DFT results

POF₃/Rh(111) was studied in RPBE//rev-vdW-DF2 (remark: the same calculation in rev-vdW-DF2 missed its lab check; some starts fell apart, so it may be short-lived), where its adsorption energy (negative values indicate binding) equals 0.48 eV and its formation energy ΔE_f with respect to gaseous H₂O, PH₃, HF and H₂ equals -0.75 eV. A surface Si atom (bonded to Cl and 3 Si, and to N of the adsorbate; 1.8 Å below the adsorbate-free surface's top heavy atom) beside intact adsorbed BuNH2 on Cl-terminated Si(100)-(2×1) (one Cl per dimer atom) (θ = 0.85 nm⁻²) was studied in HSE06 ΔSCF on r²SCAN+rVV10 geometries, where its BE(Si 2p3/2) relative to E_vac of the surface prior to adsorption (single-line experimental calibration) equals 106.36 eV and its Si 2p3/2 chemical shift referenced to the substrate's own Si 2p3/2 line equals 1.29 eV. Within r²SCAN-D4/SMD//B3LYP-D4, the aqueous cleavage of the Sn-O bond of Sn(OH)3-OSn(OH)3 (a cluster model of SnO2) by F⁻ (1 further explicit water, etchant at 1 mol/L, a path on which the metal first binds the new group) (remark: this method missed its lab check; in ωB97M-V/SMD it lies below a neighboring minimum, so is no barrier from that side; includes the metal's uptake of water; the metal may hold too few waters; with so few waters the separated reactants lie too high, so the etchant seems too reactive; forms with a further bridge, which can be much lower, were left out) is found to have a Gibbs free energy of the first transition state (Sn-F bond formation and H transfer) relative to the separated reactants at 25 °C of -66.0 kJ mol⁻¹. An In atom (neighbours O at 2.09, 2.10, 2.12, 2.16 and 2.24 Å; nearest metal In at 3.06 Å; 2.15 Å from the defect) at an O vacancy (charge +1; the missing O was bonded to 3 In and 1 Zn; nearest metals In at 1.8 Å, In at 2.2 Å, Zn at 2.2 Å, In at 2.8 Å and In at 3.6 Å) in non-crystalline In-Zn oxide of metal composition In:Zn = 2:1 was studied in LAK on r²SCAN geometries (remark: a learned potential made the glass; it may ionize in a larger cell; this form is never the stable one in HSE06), where its atomic s spin population ρ_s in the PAW sphere equals 0.011 electrons, its α minus β p-electron population in the atom's PAW sphere equals 0.015 electrons and its atomic d spin population ρ_d within the PAW radius equals 0.008 electrons. Ru_Hf in ferroelectric orthorhombic HfO₂ was studied in r²SCAN, where its nearest-neighbor Ru-O distance (charge state 0) equals 1.95 angstrom, its Ru displacement from the ideal lattice site, charge state 0 equals 0.26 angstrom, its nearest-neighbor Ru-O distance (charge state -1) equals 2.03 angstrom, its Ru displacement from the ideal lattice site, charge state -1 equals 0.25 angstrom, its nearest-neighbor Ru-O distance (charge state -2) equals 2.10 angstrom and its Ru displacement from the ideal lattice site, charge state -2 equals 0.43 angstrom. Pd on Al's site paired with one Al vacancy in PdAl (P213) was studied in PBEsol (remark: not checked against measurements), where its binding energy E_b for Al vacancy and Pd on Al's site (> 0 is attractive) equals 0.26 eV. Within PBE0-D3(BJ)/SMD//B3LYP-D4 with no outer waters, the aqueous conversion of [Fe(NH3)4(H2O)2]²⁺ (octahedral, quintet) to [Fe(NH3)4(H2O)]²⁺ (trigonal bipyramidal, quintet) (mass-balanced with liquid-phase water) (remark: not checked against measurements; a species may have a lower form) is found to have a standard Gibbs free energy change at 25 °C of 4.1 kJ mol⁻¹. Within CCSD(T)//ωB97X-D3(BJ), the dissociation of an isolated CoHCl molecule into CoCl and H⁻ upon capture of a free electron (remark: not checked against measurements; spin-contaminated) is found to have a thermochemical threshold E_th(0 K) of 2.14 eV. the reaction Ru(C2H5)Cp(CO)2* → Ru(C2H5)Cp(CO)* + CO* on Ru(0001) precovered with 1.3 (Cp) per nm² (1.59 nm² cell) was studied in RPBE//rev-vdW-DF2, where its activation energy from the adsorbed reactant equals 0.12 eV, its transition-state level on the energy profile, with the gas-phase reactant as zero equals -0.08 eV and its transition-state destabilisation relative to the clean surface, both energies referenced to the gas (positive = less stable) equals 0.21 eV. the aqueous Ge(OGeH₃)(OH)₂-OGeH₃ + HCl reaction (Ge–O cleavage, GeO₂ cluster model) (with 3 extra water molecules treated explicitly, 1 mol L⁻¹ preassembled etchant, via an associative pathway) was studied in ωB97M-V/SMD//B3LYP-D4 (remark: this method missed its lab check), where its complexation free energy at 25 °C (reactant complex minus separated reactants) equals 8.1 kJ mol⁻¹, its Gibbs free energy of the first transition state (Ge-Cl bond formation and H transfer) relative to the separated reactants at 25 °C equals 16.9 kJ mol⁻¹, its ΔG(separated reactants → intermediate adduct) at 25 °C equals 9.9 kJ mol⁻¹, its ΔG_TS2 relative to the free reactants (Ge-O breaking, T = 25 °C) equals 19.6 kJ mol⁻¹ and its Gibbs free energy change from the separated reactants to the product complex at 25 °C equals 11.5 kJ mol⁻¹. A surface Al atom (bonded to 5 O; 1.6 Å below the adsorbate-free surface's top heavy atom; one of 2 alike) beside intact adsorbed MoOCl4 on clean α-Al₂O₃(0001) slab (θ = 0.73 nm⁻²) was studied in r²SCAN ΔSCF on r²SCAN+rVV10 geometries (remark: its lab check passed, but had no case like this; partly dissociated, with a bond stretched by over 18%; a bond of the surface opens), where its Al 2p3/2 chemical shift referenced to the substrate's own Al 2p3/2 line equals -0.02 eV, its Al 2p3/2 core-level shift excluding final-state screening, relative to the same line of the substrate equals -0.09 eV and its core-hole screening contribution to the Al 2p3/2 BE shift relative to the substrate signal equals 0.07 eV. Within ωB97M-V/C-PCM//B3LYP-D4, the aqueous-phase reaction between H₂O₂ and Ti(NH₂)₃(NHTi(NH₂)₃) producing Ti(NH₂)₄ and Ti(NH₂)₃(OOH) (un-ionized molecules at 1 M in pure water, without explicit solvation) (remark: checked against only a few measurements) is found to have a change in Gibbs energy on reaction at 25 °C of -9.8 kJ mol⁻¹. An In atom (bonded to 6 O; 3.55 Å from the defect) at interstitial H (charge +1; as a hydroxyl; nearest metals Zn at 2.3 Å, Zn at 2.4 Å, In at 2.5 Å, Ga at 2.7 Å and Ga at 3.4 Å) in low-density non-crystalline InGaZnO₄ (mass density 5.53 g/cm³) was studied in r²SCAN (remark: such values missed their lab check, which had only other elements; a learned potential made the glass), where its C_Q(¹¹⁵In) equals 161 MHz and its electric-field-gradient (EFG) asymmetry η equals 0.45. the gas-phase ion-pair formation e⁻ + ZnCl2(NMe3) → ZnCl(NMe3)⁺ + Cl⁻ + e⁻ was studied in PBE0-D3(BJ)//ωB97X-D3(BJ) (remark: not checked against measurements), where its thermochemical threshold E_th(0 K) equals 6.86 eV. the Sc + Ga system (two neutral atoms in free space) (pair energy minus the sum of the isolated-atom energies, lowest state found) was studied in scalar-relativistic PBE0 (remark: not checked against measurements), where its potential energy of interaction with the atoms 1.8 Å apart equals 3.442 eV, its potential energy of interaction with the atoms 2 Å apart equals 0.923 eV, its potential energy of interaction with the atoms 2.2 Å apart equals -0.367 eV and its potential energy of interaction with the atoms 2.4 Å apart equals -0.980 eV. Within r²SCAN, V_Ca in CaSi (Cmcm, #63) (remark: not checked against measurements; uses lower magnetic states in which it wasn't relaxed) is found to have an a-axis migration volume of 5.3 Å³, an attempt frequency for hops along the a axis (Vineyard theory) of 10 THz and a magnitude of the imaginary frequency at the saddle point for migration along a of 3.1 THz.